Simulation summary

| Formula | Symmetry | Functional | Result |
|---|---|---|---|
| LiCsS | P4/nmm, no. 129 | GW (G₀W₀@r2SCAN) | calculated E_gap 4.5 eV |
| Ta10Sb5As2Te | Pm | r2SCAN+rVV10 | compression modulus 122 GPa |
| Ta4Cu2O11 | P21, no. 4 | r2SCAN+U | calculated E_gap 1.7 eV |
| AgSe | Pa-3, no. 205 | r2SCAN meta-GGA | density 6.52 g/cc; E_hull (compound itself excluded from the hull) 37 meV atom⁻¹; atomisation energy per atom 2.77 eV/atom |